DFT results

Task: estimate the HSE06 on r2SCAN geometries result for a Ga atom (bonded to 5 O; 3.94 Å from the defect) at interstitial H (charge -1; as H on metal; nearest metals Ga at 1.6 Å, Zn at 1.8 Å, Zn at 2.9 Å, Ga at 3.1 Å and Zn at 3.5 Å) in amorphous InGaZnO4 (remark: such values missed their lab check; a learned potential made the glass; usually not the lowest form at this charge; includes a lasting rearrangement of the glass).
Answer: C_Q(⁷¹Ga) 16.2 MHz